First-principles data

crystal & symmetry & system & method & remark & result \\
\hline
reaction WOF4(g) + 3/2 N2H4(g) → W(s) + 3/2 N2(g) + H2O(g) + 4 HF(g) & - & - & RPBE//rev-vdW-DF2 & this method missed its lab check, putting depositions too far uphill & reaction energy without zero-point or thermal corrections 1.47 eV; thermodynamic driving force as ΔG of reaction at 200 °C, each gas at 1 bar -1.45 eV; thermodynamic driving force as ΔG of reaction at 300 °C, each gas at 1 bar -2.00 eV; thermodynamic driving force as ΔG of reaction at 400 °C, each gas at 1 bar -2.55 eV \\
hydroxylated (101) face of α-cristobalite SiO2 with 4.9 OH nm⁻² present as single silanols & - & band of the rock of CH3 bonded to Si (mixed with the antisymmetric Si-C stretch of CH3 bonded to Si; the 2nd highest in wavenumber of 3 such; 2 modes per cell) at the reacting site before the step O-SiMe3* + [AlMe2(OiPr)]2 → O-Al2Me3(OiPr)2* + SiMe4 (earlier: SiMe3(NMe2) binds at O-H and loses NMe2 as HNMe2), 1.6 nm² cell & PBEsol & such values missed their lab check in r2SCAN+rVV10 & ω_harm (intensity-weighted mean) 740 1/cm \\
Zn diffusion along the coincidence interface of Ir(111) with Ti-terminated TiN(111) & - & matched at 16:13 surface cells, rotated by 13.9°, TiN strained by 0.8% and 0.8% & RPBE & the same calculation in r2SCAN missed its lab check; an idealized interface; metastable, as the host can rebuild around the defect & Em of the Zn–vacancy complex on Ir sites, ∥ [-101] 2.33 eV; Em of the Zn–vacancy complex on Ir sites, ∥ [1-21] 2.33 eV \\
Zr at the Σ9 (111)/(-1-15)[1-10] ATGB of fcc Cu & - & one solute atom per 1.00 nm² & r2SCAN & only its sign was checked against measurements & solute-induced change in the work of separation per solute atom in the Rice-Wang model, solute staying where cleavage leaves it (negative = embrittling) 0.48 eV; ΔW_sep per unit area, no solute redistribution after cleavage 0.08 J m⁻² \\
beta-Ga2O3 & C2/m & Li on Ga's site next to interstitial H, charge -1, on the Ga site with 4 O at 1.84 to 1.87 Å, atom: O with 2 Ga at 1.78 to 1.84 Å and 1 Li at 1.82 Å, 1.8 Å from the defect & r2SCAN ΔSCF & such values missed their lab check & O 1s core-level shift relative to the same site in the perfect crystal -1.68 eV; ΔEB(O 1s) relative to the perfect-crystal O site average -1.55 eV; O 1s initial-state CLS vs. the equivalent site in defect-free bulk -1.78 eV; core-hole screening component of the oxygen 1s XPS chemical shift vs. the same crystallographic site in the defect-free crystal 0.10 eV \\
anatase TiO2 & I41/amd & N on O's site next to N on O's site, charge +1, spin 1/2, about Cs symmetry, nucleus: Ti with 4 O at 1.88 to 1.93 Å and 2 N at 1.93 to 2.09 Å, 2.09 Å from the atom with the most spin & r2SCAN on HSE06 geometries & hardly checked against measurements for such a metal; this charge is never the stable one; much of the isotropic part may be the PAW potential's error; the orbital term is left out, and may be large; in a test radical the isotropic part was over 25% off the all-electron value & ⁴⁷Ti isotropic hyperfine coupling constant 3.94 MHz \\
hydrogen-terminated germanium (111) with one Ge-H bond per top-layer atom & - & etch step (*Ge)3GeBr + HBr(g) → (*Ge)2GeBr2 + *GeH (HBr breaking the Ge-Ge back bond), 1.25 nm² cell & transition-state theory on HSE06-D3(BJ)//r2SCAN+rVV10 & r2SCAN+rVV10 missed its lab check on barriers & log10 of the forward rate per vacant site (s⁻¹) from the gas at a reactant partial pressure of 1 Torr and 25 °C -26.3; log10 of the forward rate per vacant site (s⁻¹) from the gas at a reactant partial pressure of 1 Torr and 250 °C -13.8; log10 of the forward rate per vacant site (s⁻¹) from the gas at a reactant partial pressure of 1 Torr and 600 °C -7.0; log10 of the rate constant in s⁻¹ for passage from the adsorbed state through the TS at 25 °C -21.1; log10 of the rate constant in s⁻¹ for passage from the adsorbed state through the TS at 250 °C -6.7; log10 of the rate constant in s⁻¹ for passage from the adsorbed state through the TS at 600 °C 0.9 \\
C & Fd-3m & Ag on C's site, charge -1, spin 1, about C3v symmetry, nucleus: C with 4 C at 1.54 to 1.57 Å, 2.93 Å from the atom with the most spin, mean of 6 alike & PBEsol on HSE06 geometries & - & isotropic ¹³C hyperfine coupling constant 3.69 MHz; dipolar ¹³C hyperfine coupling constant T (A∥ = a_iso + 2T) 0.58 MHz; net unpaired spin inside the atomic Voronoi polyhedron 0.009 electrons \\
cubic BAs & F-43m & As on B's site, net spin 0 μB at charge +2 and 1 μB at charge +1 & HSE06 & - & ε(+2/+1) − Ev 0.84 eV; Ec − ε(+2/+1) 0.99 eV \\
near-interface N_O plus H in an a-HfO2/a-InGa3Zn2O8 stack & - & 0.6 Å into the amorphous InGa3Zn2O8 from interface 1 & HSE06 & one site in one model; the passivant doesn't stay bonded at the defect; this method missed its lab check & isotropic hyperfine coupling constant A_iso of the 14N nucleus with the most spin density, charge state +1 26.5 MHz \\
bare Cu2O(111) & - & reaction AlMe3 → AlMe2* + Me* (dissociative adsorption), 1.24 nm² cell & r2SCAN+rVV10 & this method missed its lab check on barriers; the reference surface relaxed to a lower form; the saddle covers only part of the step & ΔE‡ relative to the adsorbed reactants 0.29 eV; ETS relative to the separated reactants -2.15 eV; reverse barrier 0.89 eV \\
4-cation-layer (0001) free-standing slab of La2O3 in the hexagonal P-3m1 phase & - & indexed on a 3.9 × 3.9 × 6.1 Å cell, 2×2 cell, with 3 HCl taken up on each face per 53 Å² cell & r2SCAN on r2SCAN+rVV10 geometries & not checked against measurements; the film left that phase as it relaxed, and what it became depends on the search; the phase may yet survive in DFT & surface excess energy per unit area relative to the parent crystal and gaseous HCl at 0 K, averaged over both sides -1.160 J m⁻²; relative energy with respect to bulk hexagonal P-3m1 and gas-phase HCl at 0 K -483.5 meV per cation; average adsorption energy E_ads per HCl molecule, referenced to the clean slab (negative if favourable) -2.169 eV \\